Calculated properties

Task: estimate the GGA-PBEsol result for CuMn₂Pd₃ in P4/mmm.
Answer: lattice constant a 2.791 Å, lattice constant c 10.47 Å, density 10.03 g/cm³ and mean distance to the nearest neighbour 2.624 Å

Task: estimate the GGA-PBEsol result for KLiTa2O6 in Pmm2.
Answer: lattice constant a 3.971 Å, lattice constant b 7.938 Å, lattice constant c 3.985 Å, density 6.662 g/cm³ and mean distance to the nearest neighbour 2.028 Å

Task: estimate the r²SCAN result for Ba4ZnCd in Cmmm (-1.5% biaxial strain in the (001) plane).
Answer: lattice constant a 5.885 Å, lattice constant b 15.16 Å, lattice constant c 6.021 Å, density 4.497 g/cm³, mean distance to the nearest neighbour 3.524 Å and shortest distance from Ba to its first shell of neighbours 3.520 Å

Q: What does r²SCAN give for CsH₂K₄RbTe₂ in I4/mmm?
A: The lattice constant a is 7.729 Å, the lattice constant c is 11.21 Å, the density is 3.133 g/cm³, the mean distance to the nearest neighbour is 2.970 Å, the shortest distance from Te to its first shell of neighbours is 3.865 Å and the longest distance from Te to its first shell of neighbours is 3.915 Å.

Task: estimate the r²SCAN result for AuAgIn in P4/nmm.
Answer: lattice constant a 3.636 Å, lattice constant c 8.748 Å, density 12.05 g/cm³ and mean distance to the nearest neighbour 2.902 Å

Q: What does r²SCAN give for Sc2CuAgSe4 in Cm (at 1.5 GPa)?
A: The lattice constant a is 14.72 Å, the lattice constant b is 3.915 Å, the lattice constant c is 6.730 Å, the density is 5.522 g/cm³, the mean distance to the nearest neighbour is 2.545 Å and the shortest distance from Se to its first shell of neighbours is 2.450 Å.

Task: estimate the r²SCAN result for wurtzite AlN in P63mc.
Answer: lattice constant a 3.107 Å, lattice constant c 4.979 Å, density 3.271 g/cm³, mean distance to the nearest neighbour 1.888 Å and mean distance from N to its 4 nearest neighbours 1.891 Å
In the lab, it shows a = 3.11, c = 4.98 Å (wurtzite, 298 K, ultrafine powder, X-ray diffraction) and a density of 3.3 g/cm³ (ceramic, AlN > 97%).

Task: estimate the r²SCAN result for AsGa₂In₂P₂Sb in P2 (+1% (100) biaxial strain).
Answer: lattice constant a 5.819 Å, lattice constant b 5.991 Å, lattice constant c 5.949 Å, density 5.027 g/cm³, mean distance to the nearest neighbour 2.500 Å and shortest distance from In to its first shell of neighbours 2.580 Å